DFT results

La₄Fe₄Si₃Ge₅ (space group Cm) by PBEsol → enthalpy of formation -0.68 eV/atom
Ca₂MnI₆ (space group P3̄1m) by rVV10 → enthalpy of formation -1.56 eV/atom
MgCd₂Y₃Au₂Ag (space group Amm2) by SCAN (remark: doubtful: it includes the strain energy of another functional's geometry) → enthalpy of formation -0.78 eV/atom
SrCaB₄C₄ (space group I422) by r2SCAN+rVV10 → enthalpy of formation -0.43 eV/atom
Cu₈Ni₄InSn₃ (space group I4mm) by HSE06 (remark: doubtful: it relaxed to a cell whose proportions differ from the given one's by over 8%) → enthalpy of formation -0.10 eV/atom
ScNiP (space group Pnma) by AM05 (remark: doubtful: it includes the strain energy of another functional's geometry) → enthalpy of formation -1.29 eV/atom
Mg₂Y₂Pd₈Sn₃Pb (space group Cm) by SevenNet-0 (machine-learned potential) → enthalpy of formation -0.71 eV/atom
Ba₂Pd₄AuSn₃ (space group P4̄m2) by optPBE-vdW (remark: doubtful: it includes the strain energy of another functional's geometry) → enthalpy of formation -0.68 eV/atom
Zn₃CdSSe₂Te (space group Ima2) by r2SCAN+rVV10 (remark: doubtful: it includes the strain energy of another functional's geometry) → enthalpy of formation -0.71 eV/atom
CdZn₄S₃Te₂ (space group Imm2) by LDA (remark: doubtful: it includes the strain energy of another functional's geometry) → enthalpy of formation -0.50 eV/atom
Ag2TeSeS (space group Cm) by SG4 → enthalpy of formation 0.05 eV/atom
SrCa₃Zr₄N₈ (space group C2/m) by PBEsol → enthalpy of formation -1.43 eV/atom
ScHfZnIn (space group P4mm) by MACE-MPA-0 (machine-learned potential) → enthalpy of formation -0.28 eV/atom
Ag₂HfS₂Te (space group C2/m) by PET-OMAD-S (machine-learned potential) → enthalpy of formation -0.65 eV/atom
Ca3MgIn (space group Cmcm) by HSE06 (remark: doubtful: it includes the strain energy of another functional's geometry) → enthalpy of formation -0.26 eV/atom
Mn₃Al₉Si (space group P6₃/mmc) by LDA (remark: doubtful: it includes the strain energy of another functional's geometry) → enthalpy of formation -0.29 eV/atom
Ca₂MgPt₂ (space group Immm) by HSE06 (remark: doubtful: it includes the strain energy of another functional's geometry) → enthalpy of formation -0.94 eV/atom
YSc₄ (space group I4/m) by PBEsol → enthalpy of formation 0.06 eV/atom
IrPt₃ (space group P4/nmm) by HSE06 (remark: doubtful: it includes the strain energy of another functional's geometry) → enthalpy of formation 0.01 eV/atom
CaZnIn₂N₂ (space group Imma) by AM05 (remark: doubtful: it includes the strain energy of another functional's geometry) → enthalpy of formation -0.15 eV/atom
KAgZrF₆ (space group P312) by r²SCAN (remark: doubtful: it includes the strain energy of another functional's geometry) → enthalpy of formation -3.20 eV/atom
Ag₃Ga₂AlSe₆ (space group I4̄) by PBEsol → enthalpy of formation -0.46 eV/atom
La4Ni3PtSn2 (space group Cm) by MACE-MPA-0 (machine-learned potential) → enthalpy of formation -0.70 eV/atom
Sc₃InN₄ (space group Pmmn) by PET-OMat-S (machine-learned potential) → enthalpy of formation -1.39 eV/atom